Crystal & Symmetry & System & Theory & Result \\
\hline
AgCuAl$_{2}$S$_{4}$(100) & I$\bar{4}$2m & 13.3 Å film & r2SCAN+D3(BJ)-ATM & IP 6.0 eV \\
Sc3NbPd12 & P4/mmm & neutral Sc-on-Pd antisite (site 1 of 5), 32-atom cell, from the pure elements & PET-OMat-S (machine-learned potential) & formation energy 0.8 eV \\
IrCoPbO$_{6}$ & P$\bar{3}$1m & - & DFT (r2SCAN) & E$_{f}$ -1.0 eV/atom \\
vanadium ditelluride & P$\bar{3}$m1 & substitutional zirconium on the vanadium site ($\mathrm{Zr_{V}}$), 1 in 9 & r2SCAN+rVV10 & electronic density of states near the Fermi level (within about 0.4 eV) 0.607 states/eV per atom; spin polarization around the Fermi energy 62.13 %; M$_{tot}$ per cell 11.19 μB; largest local spin magnetic moment μ$_{spin}$ 1.761 μB \\